Q: What does GGA-PBE give for tetragonal calcium hydride (CaH2) (P4_2/mnm)?
A: The second-order elastic constant C44 is 22.07 GPa and the ν_H is 0.347.

Q: What does r2SCAN+D4 give for Al3InN4 (P-43m)?
A: The alloy formation enthalpy from the F-43m parent compounds InN and AlN is 60.74 meV/atom.

Q: What does r²SCAN give for Sb substituting for Mg (Sb_Mg) (next to 3 S and 1 Se) in rhombohedral ordered MgS0.5Se0.5 (R3m) (on 1 of 14 sublattice sites)?
A: The a-axis lattice constant is 4.139 Å, the length of lattice vector c is 20.16 Å, the average nearest-neighbor distance at the 4-coordinate dopant site is 2.828 Å and the relative change in volume per atom is 2.412 %.

Q: What does r²SCAN give for the neutral O vacancy (V_O) (site 1 of 6) in orthorhombic ordered Hf0.75Zr0.25O2 (Pmm2) (48-atom cell, chemical potentials of the pure elements)?
A: The ΔE_f is 6.23 eV.

Task: estimate the LDA result for the (11-20) surface of rhombohedral C1 N3 Ti4 (R-3m) (thickness t = 6.0 Å).
Answer: mean density of states in a window of roughly ±0.2 eV centred on E_F 0.545 states/eV per atom

Task: estimate the SCAN result for the (001) surface of monoclinic Al1 Ga1 In1 N3 (P2_1) (thickness t = 9.8 Å).
Answer: EA 4.24 eV

Q: What does SCAN give for a 2D sheet of rhombohedral Sb1 Sc1 Se2 Te1 (R3m) (1L)?
A: The theoretical lowest direct bandgap is 1.410 eV.

Q: What does GGA-PBE give for the (010) surface of monoclinic In4 Sn1 (C2/m) (thickness t = 7.1 Å)?
A: The surface energy γ is 0.34 J/m^2.

Task: estimate the SevenNet-l3i5+D3(BJ) (machine-learned potential) result for the neutral Sn vacancy (V_Sn) (next to 6 Se) in trigonal S1 Se1 Sn1 (P3m1) (24-atom cell, chemical potentials of the pure elements).
Answer: ΔE_f 2.67 eV

Task: estimate the GGA-PBE result for Zn substituting for In (Zn_In) in rhombohedral Al1 In1 S3 (R32) (on 1 of 6 sublattice sites).
Answer: largest atomic spin magnetic moment 0.079 Bohr magnetons

Q: What does GGA-PBE give for LiMgAs (F-43m)?
A: The mean atomic volume is 19.9 A^3/atom.

Task: estimate the HSE06@PBE result for the (100) surface of orthorhombic zinc germanium nitride (thickness t = 13.8 Å).
Answer: theoretical lowest direct bandgap 2.248 eV
Experiment gives bulk ZnGeN2 (orthorhombic, Pna21) a band gap of 3.3 eV.

Task: estimate the rev-vdW-DF2 result for a 2D sheet of monoclinic ordered Sn0.5Ge0.5Se (P2_1/m) (number of layers: 2) (remark: doubtful).
Answer: energy of cleavage 0.43 J/m^2

Task: estimate the r²SCAN result for monoclinic As1 O5 Ta1 (C2/c).
Answer: As–neighbour distance averaged over the 4 closest atoms 1.686 Å

Q: What does rVV10 give for a sheet of PbBr2 (R-3m) (2 layers)?
A: The energy of cleavage is 0.24 J/m^2.

Task: estimate the r2SCAN+rVV10 result for a 2D sheet of rhombohedral Bi2 Ge1 Te4 (R3m) (1L) (remark: doubtful).
Answer: E_vac − E_VBM 4.77 eV